Simulation summary

Crystal	Case	Method	Remark	Result
MoO2I2 adsorbed on C-precovered Mo(110) with 8.9 C atoms per nm²	cell cross-section 1.12 nm^2	RPBE//rev-vdW-DF2	the same calculation in rev-vdW-DF2 missed its lab check on clean surfaces; the surface itself rearranges; the layer rearranges into a higher form than its reference, and a lower one may exist; it may split as it lands; the layer has a lower arrangement that the search missed; may include a further rebuilding of the surface	adsorption energy (negative values indicate binding) -4.48 eV
acetic acid adsorbed on bare Cu(100)	coverage 0.99 per nm², intact	rev-vdW-DF2	the same calculation in r2SCAN+rVV10 missed its lab check	E_ads (negative for stable adsorption) -0.58 eV
O atom adsorbed on the clean Ru(10-10) surface	adsorbate density 1.09 nm^-2	r2SCAN+rVV10 in VASP	this method missed its lab check; may be in another magnetic state	E_ads (negative for stable adsorption) -5.51 eV; Ead referenced to 0.5 O2 -2.70 eV
SiH2(NMe2)2 adsorbed on bare anatase TiO2(101)	molecularly adsorbed at 0.86 per nm²	ωB97M-V//r2SCAN+rVV10	not checked against measurements; partly dissociated, with a bond stretched by over 18%	E_ads (negative for stable adsorption) -1.66 eV
SiHCl3 adsorbed on germanium (100)-(2×1) terminated with one Cl per dimer atom	molecularly adsorbed at 0.78 per nm²	ωB97M-V//r2SCAN+rVV10	not checked against measurements	E_ads (negative for stable adsorption) -0.32 eV
Si(nPr)Cl3 adsorbed on bare Cu2O(111)	molecularly adsorbed at 0.81 per nm²	ωB97M-V//r2SCAN+rVV10	not checked against measurements; at best metastable, as a reacted form is lower in r2SCAN+rVV10	E_ads (negative for stable adsorption) -1.24 eV
InMe3 adsorbed on Si(111), with one H on each top Si atom	molecularly adsorbed at 0.87 per nm²	CCSD(T)-corrected RPA+rSE//r2SCAN+rVV10	not checked against measurements	E_ads (negative for stable adsorption) -0.39 eV
TiCl4 adsorbed on the clean GaAs(110) surface	molecularly adsorbed at 0.74 per nm²	rev-vdW-DF2//r2SCAN+rVV10	the same calculation in r2SCAN+rVV10 missed its lab check	E_ads (negative for stable adsorption) -0.71 eV